Simulation summary

Calculations on Rh₂O₃ (rhodium(III) oxide) in #61 with DD-r2SCANH with spin-orbit coupling yield a calculated band gap of 1.58 eV. In experiments on Rh2O3 (Pbca), the band gap is 1.2 eV (III).
Calculations on SiAsCl in Pnnm with HSE06 yield a calculated band gap of 3.01 eV.